Calculated properties

Mo(110) slab with a p(2×1) array of O adatoms in threefold-coordinated hollows (½ monolayer), C atom (in C2H6N; bonded to 3 H and N; C-N 1.47 Å) of reacted Ta(NMe2)5 (split into C8H24N4Ta (on Mo and O) and C2H6N (on Mo)), adsorbed at an areal density of 0.89/nm² by RPBE ΔSCF on r2SCAN+rVV10 geometries (remark: not checked against measurements; other products may be lower) -> C 1s BE shift (adsorbate-free surface WF added, ref. C bonded to 3 H and N in PDMAT gas) -0.47 eV
bare Ru(0001) surface, C atom (in C5H4; bonded to H and 2 C, and to Ru of the surface; C-C 1.41 to 1.47 Å, C-surface Ru 2.46 Å; one of 2 alike) of the adsorbed product of the step C5H5* → C5H4* + H* (earlier: Cp is adsorbed alone), adsorbed at an areal density of 0.99/nm² by RPBE ΔSCF on r2SCAN+rVV10 geometries (remark: not checked against measurements; the product may have lower forms) -> core-level C 1s binding-energy shift (relative to C bonded to H and 2 C in gaseous CpH, C-C 1.35 to 1.46 Å, after adding the adsorbate-free surface's work function) -1.31 eV
α-Al2O3 (R-3c), C on O's site next to F on O's site, charge -3, atom: C with 5 Al at 1.89 to 2.07 Å, part of the defect by HSE06 ΔSCF on r2SCAN geometries (remark: such values missed their lab check) -> C 1s core-level shift with respect to C_Al in the +1 charge state -13.41 eV
pristine (101) facet of anatase TiO2, C atom (bonded to 2 C and N) of intact adsorbed aniline, adsorbed at an areal density of 0.86/nm² by HSE06 ΔSCF on r2SCAN+rVV10 geometries (remark: not checked against measurements) -> ΔBE(C 1s) vs. C bonded to N and 2 C in C6H5NH2(g) -0.02 eV
hydroxylated monoclinic HfO2(-111) surface (2.3 terminal OH/nm², 2.3 bridging OH/nm²), C atom (in C4H10O3P; bonded to 2 H and 2 C; one of 2 alike) of reacted BuPO3H2 (split into C4H10O3P (on Hf) and H (on O)), adsorbed at an areal density of 0.76/nm² by PBEsol ΔSCF on r2SCAN+rVV10 geometries (remark: not checked against measurements; other products may be lower) -> core-level C 1s binding-energy shift (relative to C bonded to 2 H and 2 C in gaseous BuPO3H2, a mean over 2 such atoms) -0.31 eV
bare Ir(111) surface, C atom (in C5H4; bonded to H and 2 C, and to Ir of the surface; C-C 1.48 to 1.49 Å, C-surface Ir 2.08 Å; one of 2 alike) of the adsorbed product of the step C5H5* → C5H4* + H* (earlier: Cp is adsorbed alone), adsorbed at an areal density of 0.98/nm² by r2SCAN ΔSCF on r2SCAN+rVV10 geometries (remark: not checked against measurements; the product may have lower forms) -> core-level C 1s binding-energy shift (relative to C bonded to H and 2 C in gaseous CpH, C-C 1.35 to 1.46 Å, after adding the adsorbate-free surface's work function) -0.93 eV, initial-state part of the C 1s shift (relative to C bonded to H and 2 C in gaseous CpH, C-C 1.35 to 1.46 Å, after adding the adsorbate-free surface's work function) 2.18 eV, final-state (screening) part of the C 1s shift (relative to C bonded to H and 2 C in gaseous CpH, C-C 1.35 to 1.46 Å, after adding the adsorbate-free surface's work function) -3.11 eV
4H-SiC (P63mc), interstitial Ti, 4H polytype, charge +4, atom: C with 4 Si at 1.94 to 2.11 Å and 1 Ti at 1.97 Å, 2.0 Å from the defect by PBEsol ΔSCF on r2SCAN geometries (remark: such values missed their lab check) -> carbon 1s core-electron binding energy minus its value at the same site in the defect-free lattice 2.63 eV, C 1s XPS chemical shift vs. the mean of all carbon sites in the defect-free crystal 2.61 eV
pristine GaN (10-10) facet, C atom (bonded to 3 H and C) of intact adsorbed EtSH, adsorbed at an areal density of 1.01/nm² by PBEsol ΔSCF on r2SCAN+rVV10 geometries (remark: not checked against measurements; at best metastable, as a reacted form is lower) -> C 1s binding energy shift relative to C bonded to 3 H and C in gas-phase ethanethiol -0.45 eV
α-cristobalite SiO2 (101) with silanol number α_OH = 4.9 nm⁻² (single silanols), C atom (in C13H17O4Zr; bonded to H, 2 C and Zr; C-C 1.49 to 1.53 Å, C-Zr 2.30 Å) of the adsorbed product of the step O-Zr(MeCp)2(OMe)* + O3 → O-Zr(MeCp)(OMe)(MeCpO3)* (earlier: Zr(MeCp)2Me(OMe) binds at O-H and loses Me as CH4), adsorbed at an areal density of 0.61/nm² by HSE06 ΔSCF on r2SCAN+rVV10 geometries (remark: not checked against measurements; the product may have lower forms) -> core-level C 1s binding-energy shift (relative to C bonded to H, 2 C and Zr in gaseous Zr(MeCp)2Me(OMe), a mean over 4 such atoms) -0.08 eV
bare Cu(111) surface, C atom (in C4CoO4; bonded to O and Co; one of 2 alike) of reacted Co2(CO)8 (split into 2 × C4CoO4 (on Cu)), adsorbed at an areal density of 1.14/nm² by r2SCAN ΔSCF on r2SCAN+rVV10 geometries (remark: not checked against measurements; other products may be lower) -> core-level C 1s binding-energy shift (relative to C bonded to O and Co in gaseous Co2(CO)8, a mean over 6 such atoms, after adding the adsorbate-free surface's work function) -2.22 eV, initial-state part of the C 1s shift (relative to C bonded to O and Co in gaseous Co2(CO)8, a mean over 6 such atoms, after adding the adsorbate-free surface's work function) -0.14 eV, final-state (screening) part of the C 1s shift (relative to C bonded to O and Co in gaseous Co2(CO)8, a mean over 6 such atoms, after adding the adsorbate-free surface's work function) -2.08 eV
adsorbate-free Si(100) with buckled Si-Si dimers in a p(2×2) arrangement, C atom (bonded to 3 H and C) of intact adsorbed EtNH2, adsorbed at an areal density of 0.85/nm² by r2SCAN ΔSCF on r2SCAN+rVV10 geometries (remark: not checked against measurements) -> core-level C 1s binding-energy shift (relative to C bonded to 3 H and C in gaseous EtNH2) 0.27 eV, initial-state part of the C 1s shift (relative to C bonded to 3 H and C in gaseous EtNH2) 1.84 eV, final-state (screening) part of the C 1s shift (relative to C bonded to 3 H and C in gaseous EtNH2) -1.57 eV